Task: estimate the r²SCAN result for AgRh2F11 in I4/mcm, #140.
Answer: formation energy -1.51 eV/atom

Q: What does r²SCAN give for Na4CaP2 in R-3m, #166?
A: The formation energy is -0.63 eV/atom.

Task: estimate the r²SCAN result for Fr3Hg2F9 in P-3m1, #164.
Answer: formation energy -2.02 eV/atom

Q: What does r²SCAN give for Co2HfSi in Cmcm, #63?
A: The formation energy is -0.59 eV/atom.

Q: What does r²SCAN give for NiAl6Ge2 in P-62m, #189?
A: The formation energy is -0.10 eV/atom.

Task: estimate the r2SCAN+rVV10 result for Sb2XeF16 in P-1, #2.
Answer: formation energy -1.86 eV/atom

Task: estimate the r²SCAN result for CoRh2Al3 in P4/mmm.
Answer: formation energy -0.95 eV/atom

Q: What does r²SCAN give for Ce2Mn3Cu9P7 in P-6, #174?
A: The formation energy is -0.57 eV/atom.

Task: estimate the r2SCAN+U+rVV10 result for BaCoBr4 in I41/amd.
Answer: formation energy -1.55 eV/atom

Q: What does r²SCAN give for HfTa2Mo in Immm, #71?
A: The formation energy is -0.06 eV/atom.

Q: What does r²SCAN give for KAuH3 in I4/mmm, #139?
A: The formation energy is -0.24 eV/atom.

Q: What does r²SCAN give for TiFe2Zn in P4/mmm, #123?
A: The formation energy is -0.06 eV/atom.